[RPBE] Ru2Ir3B3 in P63/mmc, (0001) surface, slab: large: adsorption energy of N by RPBE = -0.94 eV, adsorption energy of O by RPBE = 0.19 eV, adsorption energy of N less that of O by RPBE = -1.13 eV
[r2SCAN+rVV10] cubic Rb3SbTe4 in I-43m: density = 4.47 g/cm³, energy above competing phases = 22 meV/atom, cohesive energy = 2.73 eV/atom
[r²SCAN] triclinic Al8GaCu3O15 in P1: volume = 9.7 Å³/atom
[r²SCAN] trigonal Ga2Rh3Mg in P-3m1: net moment = 0.00 μB/atom
[HSEsol] tetragonal ordered Ba0.5Sr0.5Cu2O2 in I-4m2: energy of formation = -1.47 eV/atom
[r²SCAN] hexagonal Zr3BiN2 in P6_3/mmc: net moment = 0.00 μB/atom
[r²SCAN] orthorhombic RhCoGe2 in Pmc2_1: volume = 14.0 Å³/atom
[r²SCAN] FeCo2Pd6 in P-31m: volume = 14.0 Å³/atom